DFT results

amorphous In-Ga-Zn-O (In:Ga:Zn = 1:1:2), O atom (bonded to 1 In, 1 Ga and 1 Zn; 3.74 Å from the defect) at an O vacancy (charge +2; the missing O was bonded to 2 Ga and 1 Zn; nearest metals Zn at 2.6 Å, Ga at 2.9 Å, Ga at 3.0 Å, Zn at 3.1 Å and Zn at 3.2 Å) by r2SCAN meta-GGA (remark: such values missed their lab check; a learned potential made the glass; includes a lasting rearrangement of the glass) → C_Q(¹⁷O) 4.22 MHz, EFG tensor asymmetry 0.64
a-In-Zn-O (cation ratio In:Zn = 1:5), O atom (bonded to 1 In and 4 Zn; 4.00 Å from the defect) at interstitial H (charge -1; as H on metal; nearest metals In at 1.8 Å, Zn at 1.8 Å, Zn at 2.8 Å, Zn at 2.9 Å and Zn at 3.0 Å) by LAK on r2SCAN geometries (remark: such values missed their lab check; a learned potential made the glass; usually not the lowest form at this charge; the sign means little, as η is near 1) → C_Q(¹⁷O) -1.46 MHz
a-In-Ga-O (cation ratio In:Ga = 2:1), O atom (neighbours In at 2.05 Å (which has 5 O), In at 2.09 Å (5 O), In at 2.19 Å (6 O); 2.8 Å from the defect) at interstitial H (charge -1; as H on metal; nearest metals Ga at 1.6 Å, In at 2.3 Å, In at 2.9 Å, In at 3.5 Å and In at 3.6 Å) by r2SCAN meta-GGA (remark: such values missed their lab check; a learned potential made the glass; usually not the lowest form at this charge; includes a lasting rearrangement of the glass; the sign means little, as η is near 1) → C_Q(¹⁷O) -5.25 MHz, EFG tensor asymmetry 0.89
non-crystalline Ga2O3, O atom (bonded to 3 Ga; 2.74 Å from the defect) at interstitial H (charge -1; as H on metal; nearest metals Ga at 1.7 Å, Ga at 1.9 Å, Ga at 2.8 Å, Ga at 3.2 Å and Ga at 3.3 Å) by r2SCAN meta-GGA (remark: such values missed their lab check; a learned potential made the glass; usually not the lowest form at this charge) → C_Q(¹⁷O) 6.59 MHz, EFG tensor asymmetry 0.10
a-Ga-Zn-O (cation ratio Ga:Zn = 1:2), O atom (bonded to 1 Ga and 3 Zn; 3.12 Å from the defect) at an O vacancy with one H 2.4 Å away (charge -1; as H on metal; the missing O was bonded to 1 Ga and 3 Zn; the metals nearest to the vacant site are Zn at 1.6 Å, Ga at 1.8 Å, Zn at 2.0 Å, Zn at 2.5 Å and Zn at 3.5 Å) by r2SCAN meta-GGA (remark: such values missed their lab check; a learned potential made the glass; metals trap two of the electrons, and in HSE06 such forms are almost never as stable as charge +1) → C_Q(¹⁷O) -3.50 MHz, EFG tensor asymmetry 0.47
a-In-Ga-O (cation ratio In:Ga = 3:1), O atom (bonded to 2 In and 1 Ga; 3.60 Å from the defect) at interstitial H (charge -1; as a hydroxyl; nearest metals Ga at 2.7 Å, Ga at 2.7 Å, In at 2.8 Å, In at 2.8 Å and Ga at 3.2 Å) by r2SCAN meta-GGA (remark: such values missed their lab check; a learned potential made the glass; metals trap two of the electrons, and in HSE06 such forms are almost never as stable as charge +1; includes a lasting rearrangement of the glass) → C_Q(¹⁷O) 5.69 MHz, EFG tensor asymmetry 0.54
a-Ga-Zn-O (cation ratio Ga:Zn = 5:1), O atom (bonded to 3 Ga at 1.84 to 1.88 Å), pristine, quenched model 6 by r2SCAN with semicore states (remark: such values missed their lab check; a learned potential made the glass) → C_Q(¹⁷O) 5.50 MHz
amorphous In-Ga-Zn oxide (In:Ga:Zn = 2:3:1), O atom (neighbours Ga at 1.84 Å (which has 4 O), Ga at 1.91 Å (5 O), In at 2.37 Å (5 O), In at 2.39 Å (6 O); 3.91 Å from the defect) at an O vacancy holding one H (charge -1; as H on metal; the missing O was bonded to 2 In, 1 Ga and 1 Zn; nearest metals In at 1.7 Å, Zn at 2.2 Å, Ga at 2.3 Å, In at 3.1 Å and Ga at 3.4 Å) by LAK on r2SCAN geometries (remark: such values missed their lab check; a learned potential made the glass; it may ionize in a larger cell; metals trap two of the electrons, and in HSE06 such forms are almost never as stable as charge +1) → C_Q(¹⁷O) 2.45 MHz, EFG tensor asymmetry 0.44
a-In-Zn-O (cation ratio In:Zn = 2:1), O atom (bonded to 2 In and 2 Zn at 1.93 to 2.19 Å), pristine, quenched model 5 by r2SCAN with semicore states (remark: such values missed their lab check; a learned potential made the glass) → C_Q(¹⁷O) -1.84 MHz
amorphous In-Ga-Zn-O (In:Ga:Zn = 2:1:2), O atom (neighbours Ga at 1.91 Å (which has 4 O), In at 2.20 Å (5 O), In at 2.30 Å (6 O), In at 2.50 Å (6 O); 2.46 Å from the defect) at an O vacancy holding one H (charge +1; as H on metal; the missing O was bonded to 2 In and 1 Ga; nearest metals In at 2.0 Å, Ga at 2.0 Å, In at 2.1 Å, Ga at 3.2 Å and Zn at 3.6 Å) by LAK on r2SCAN geometries (remark: such values missed their lab check; a learned potential made the glass; includes a lasting rearrangement of the glass) → C_Q(¹⁷O) -2.36 MHz, EFG tensor asymmetry 0.36
amorphous In-Ga oxide (In:Ga = 1:5), O atom (bonded to 1 In and 2 Ga; 2.99 Å from the defect) at interstitial H (charge -1; as H on metal; nearest metals Ga at 1.7 Å, In at 1.8 Å, Ga at 2.3 Å, In at 2.8 Å and Ga at 3.6 Å) by HSE06 on r2SCAN geometries (remark: such values missed their lab check; a learned potential made the glass; usually not the lowest form at this charge) → C_Q(¹⁷O) 5.21 MHz
amorphous In-Ga-Zn-O (In:Ga:Zn = 2:1:3), O atom (bonded to 1 In and 3 Zn; 2.62 Å from the defect) at an O vacancy holding two H (charge +2; as one H on metal and a hydroxyl; the missing O was bonded to 3 In and 1 Zn; nearest metals In at 2.1 Å, In at 2.1 Å, Zn at 2.5 Å, In at 2.6 Å and Zn at 3.2 Å) by r2SCAN meta-GGA (remark: such values missed their lab check; a learned potential made the glass) → C_Q(¹⁷O) 2.59 MHz, EFG tensor asymmetry 0.58
amorphous In-Ga-Zn-O (In:Ga:Zn = 3:2:1), O atom (bonded to 3 In and 1 Ga; 3.30 Å from the defect) at interstitial H (charge -1; as a hydroxyl; nearest metals Ga at 2.4 Å, In at 2.7 Å, Ga at 2.8 Å, Ga at 3.0 Å and Ga at 3.0 Å) by LAK on r2SCAN geometries (remark: such values missed their lab check; a learned potential made the glass; metals trap two of the electrons, and in HSE06 such forms are almost never as stable as charge +1) → C_Q(¹⁷O) 2.30 MHz
amorphous In-Ga oxide (In:Ga = 1:1), O atom (bonded to 3 In and 1 Ga at 2.03 to 2.32 Å), defect-free, quenched sample 8 by r2SCAN with semicore states (remark: such values missed their lab check; a learned potential made the glass) → C_Q(¹⁷O) -3.10 MHz
a-In-Zn-O (cation ratio In:Zn = 5:1), O atom (bonded to 3 In; 2.99 Å from the defect) at interstitial H (charge -1; as H on metal; nearest metals In at 1.8 Å, In at 2.3 Å, In at 2.4 Å, In at 3.6 Å and In at 3.7 Å) by LAK on r2SCAN geometries (remark: such values missed their lab check; a learned potential made the glass; usually not the lowest form at this charge; includes a lasting rearrangement of the glass) → C_Q(¹⁷O) 3.99 MHz
a-Ga-Zn-O (cation ratio Ga:Zn = 2:1), O atom (bonded to 2 Ga and 1 Zn; 3.08 Å from the defect) at an O vacancy holding one H (charge +1; as H on metal; the missing O was bonded to 2 Ga and 2 Zn; nearest metals Zn at 1.9 Å, Ga at 1.9 Å, Zn at 2.4 Å, Ga at 2.4 Å and Zn at 3.4 Å) by LAK on r2SCAN geometries (remark: such values missed their lab check; a learned potential made the glass) → C_Q(¹⁷O) 4.82 MHz
a-Ga-Zn-O (cation ratio Ga:Zn = 1:1), O atom (bonded to 2 Ga and 2 Zn at 1.86 to 2.11 Å), pristine, quenched model 3 by LAK on r2SCAN geometries (remark: such values missed their lab check; a learned potential made the glass) → C_Q(¹⁷O) 2.83 MHz
amorphous In-Ga-Zn-O (In:Ga:Zn = 3:1:1), O atom (bonded to 2 In and 1 Ga; to 2 In and 2 Zn without the defect; 3.60 Å from the defect) at interstitial H (charge -1; as a hydroxyl; nearest metals Zn at 2.4 Å, In at 2.6 Å, Ga at 2.6 Å, In at 2.7 Å and In at 2.9 Å) by r2SCAN meta-GGA (remark: such values missed their lab check; a learned potential made the glass; metals trap two of the electrons, and in HSE06 such forms are almost never as stable as charge +1; includes a lasting rearrangement of the glass) → C_Q(¹⁷O) 3.91 MHz, EFG tensor asymmetry 0.65
amorphous In-Ga-Zn-O (In:Ga:Zn = 1:3:6), O atom (bonded to 1 Ga and 3 Zn; 3.20 Å from the defect) at an O vacancy holding one H (charge -1; as H on metal; the missing O was bonded to 1 Ga and 3 Zn; nearest metals Zn at 1.7 Å, Ga at 1.8 Å, Zn at 2.1 Å, Zn at 2.1 Å and Ga at 3.4 Å) by r2SCAN meta-GGA (remark: such values missed their lab check; a learned potential made the glass; it may ionize in a larger cell; metals trap two of the electrons, and in HSE06 such forms are almost never as stable as charge +1) → C_Q(¹⁷O) 2.87 MHz, EFG tensor asymmetry 0.65
amorphous In-Ga-Zn oxide (In:Ga:Zn = 1:4:1), O atom (bonded to 1 In, 1 Ga and 1 Zn; 3.89 Å from the defect) at an O vacancy holding one H (charge -1; as H on metal; the missing O was bonded to 1 In, 1 Ga and 2 Zn; nearest metals Zn at 1.9 Å, Zn at 2.0 Å, Ga at 2.2 Å, In at 2.2 Å and Ga at 3.4 Å) by HSE06 on r2SCAN geometries (remark: such values missed their lab check; a learned potential made the glass; metals trap two of the electrons, and in HSE06 such forms are almost never as stable as charge +1; includes a lasting rearrangement of the glass) → C_Q(¹⁷O) 5.84 MHz
a-In-Zn-O (cation ratio In:Zn = 1:1), O atom (of a hydroxyl; neighbours Zn at 2.08 Å (which has 4 O), In at 2.25 Å (5 O), In at 2.39 Å (6 O); H at 1.002 Å; 1.0 Å from the defect) at interstitial H (charge -1; as a hydroxyl; nearest metals In at 2.6 Å, Zn at 2.6 Å, In at 2.6 Å, In at 2.9 Å and Zn at 2.9 Å) by LAK on r2SCAN geometries (remark: such values missed their lab check; a learned potential made the glass; metals trap two of the electrons, and in HSE06 such forms are almost never as stable as charge +1; includes a lasting rearrangement of the glass) → C_Q(¹⁷O) -4.45 MHz, EFG tensor asymmetry 0.59
amorphous In-Ga-Zn-O (In:Ga:Zn = 1:1:4), O atom (bonded to 1 In, 1 Ga and 1 Zn; 2.75 Å from the defect) at interstitial H (charge -1; as H on metal; nearest metals Zn at 1.6 Å, Zn at 1.8 Å, Zn at 2.7 Å, Zn at 3.0 Å and Ga at 3.1 Å) by LAK on r2SCAN geometries (remark: such values missed their lab check; a learned potential made the glass; usually not the lowest form at this charge) → C_Q(¹⁷O) 3.88 MHz
amorphous In-Ga-Zn-O (In:Ga:Zn = 2:1:1), O atom (bonded to 1 In, 2 Ga and 1 Zn; 3.15 Å from the defect) at interstitial H (charge -1; as H on metal; nearest metals In at 1.8 Å, In at 2.1 Å, In at 2.8 Å, Ga at 3.1 Å and In at 3.2 Å) by HSE06 on r2SCAN geometries (remark: such values missed their lab check; a learned potential made the glass; usually not the lowest form at this charge) → C_Q(¹⁷O) 3.01 MHz
InGaZnO4 (amorphous, quench rate = 3 K/ps), O atom (bonded to 2 In, 1 Ga and 1 Zn; 2.57 Å from the defect) at an O vacancy holding one H (charge -1; as H on metal; the missing O was bonded to 1 In, 1 Ga and 1 Zn; nearest metals Ga at 1.6 Å, In at 1.9 Å, Zn at 1.9 Å, Ga at 3.2 Å and In at 3.5 Å) by LAK on r2SCAN geometries (remark: such values missed their lab check; a learned potential made the glass; metals trap two of the electrons, and in HSE06 such forms are almost never as stable as charge +1; includes a lasting rearrangement of the glass) → C_Q(¹⁷O) 5.73 MHz
amorphous In-Ga-Zn-O (In:Ga:Zn = 1:2:1), O atom (bonded to 3 Ga; 3.28 Å from the defect) at an O vacancy holding one H (charge +1; as H on metal; the missing O was bonded to 2 Ga and 1 Zn; nearest metals Ga at 1.7 Å, Zn at 2.2 Å, Ga at 2.9 Å, Ga at 3.0 Å and Zn at 3.3 Å) by LAK on r2SCAN geometries (remark: such values missed their lab check; a learned potential made the glass; includes a lasting rearrangement of the glass) → C_Q(¹⁷O) 3.74 MHz
a-In-Ga-O (cation ratio In:Ga = 1:2), O atom (bonded to 1 In and 3 Ga; 3.15 Å from the defect) at an O vacancy with one H 3.6 Å away (charge -1; as H on metal; the missing O was bonded to 1 In and 2 Ga; the metals nearest to the vacant site are In at 1.5 Å, Ga at 1.7 Å, In at 2.5 Å, Ga at 3.0 Å and Ga at 3.3 Å) by r2SCAN meta-GGA (remark: such values missed their lab check; a learned potential made the glass; metals trap two of the electrons, and in HSE06 such forms are almost never as stable as charge +1) → C_Q(¹⁷O) -1.07 MHz, EFG tensor asymmetry 0.54
amorphous In-Ga-Zn oxide (In:Ga:Zn = 4:1:1), O atom (bonded to 2 In and 1 Ga; 3.13 Å from the defect) at interstitial H (charge -1; as a hydroxyl; nearest metals In at 2.5 Å, In at 2.7 Å, In at 2.8 Å, In at 3.2 Å and In at 3.3 Å) by LAK on r2SCAN geometries (remark: such values missed their lab check; a learned potential made the glass; metals trap two of the electrons, and in HSE06 such forms are almost never as stable as charge +1; includes a lasting rearrangement of the glass) → C_Q(¹⁷O) 4.98 MHz
a-In-Zn-O (cation ratio In:Zn = 1:3), O atom (bonded to 2 In and 2 Zn; 3.21 Å from the defect) at an O vacancy (charge 0; the missing O was bonded to 2 In and 1 Zn; nearest metals Zn at 1.2 Å, In at 1.9 Å, In at 2.1 Å, Zn at 3.2 Å and Zn at 3.4 Å) by LAK on r2SCAN geometries (remark: such values missed their lab check; a learned potential made the glass) → C_Q(¹⁷O) -3.02 MHz
amorphous In-Ga-Zn oxide (In:Ga:Zn = 10:1:1), O atom (neighbours Ga at 1.85 Å (which has 4 O), Zn at 1.99 Å (4 O), In at 2.17 Å (6 O), In at 2.43 Å (4 O); 3.06 Å from the defect) at an O vacancy holding two H (charge 0; as two H on metals; the missing O was bonded to 3 In and 1 Ga; nearest metals Ga at 1.8 Å, In at 2.3 Å, In at 2.4 Å, In at 2.5 Å and In at 3.6 Å) by r2SCAN meta-GGA (remark: such values missed their lab check; a learned potential made the glass; includes a lasting rearrangement of the glass; the sign means little, as η is near 1) → C_Q(¹⁷O) 1.80 MHz, EFG tensor asymmetry 0.89
amorphous In-Ga-Zn oxide (In:Ga:Zn = 1:3:2), O atom (bonded to 2 Ga and 1 Zn; 2.89 Å from the defect) at an O vacancy with one H 3.8 Å away (charge -1; as H on metal; the missing O was bonded to 3 Ga; the metals nearest to the vacant site are Ga at 1.4 Å, In at 2.1 Å, Zn at 2.4 Å, Ga at 3.3 Å and Ga at 3.4 Å) by HSE06 on r2SCAN geometries (remark: such values missed their lab check; a learned potential made the glass; metals trap two of the electrons, and in HSE06 such forms are almost never as stable as charge +1) → C_Q(¹⁷O) 5.38 MHz
a-In-Zn-O (cation ratio In:Zn = 1:2), O atom (bonded to 2 In and 2 Zn; 2.74 Å from the defect) at an O vacancy holding one H (charge -1; as H on metal; the missing O was bonded to 4 Zn; nearest metals Zn at 1.8 Å, Zn at 1.8 Å, Zn at 2.0 Å, Zn at 2.1 Å and Zn at 2.9 Å) by LAK on r2SCAN geometries (remark: such values missed their lab check; a learned potential made the glass; it may ionize in a larger cell; metals trap two of the electrons, and in HSE06 such forms are almost never as stable as charge +1) → C_Q(¹⁷O) 1.01 MHz